aqueous [Co(H<sub>3</sub>SiO<sub>4</sub>)(OH)(H<sub>2</sub>O)<sub>4</sub>] complex, octahedral, quartet, ligand bound by 1 O, protonated at O ×3; ligand, in any protonation state: silicate / B3LYP-D4/C-PCM with no outer waters / O–H bond length of the H with the most positive partial charge 0.971 Å / zero-point energy 412.9 kJ/mol / coordination number of cobalt 6
aqueous [MoF<sub>6</sub>(OH)]⁻ ion, capped octahedral, singlet / B3LYP-D4/C-PCM with no outer waters / O–H bond length of the H with the most positive partial charge 0.976 Å / zero-point energy 71.8 kJ/mol / coordination number of molybdenum 7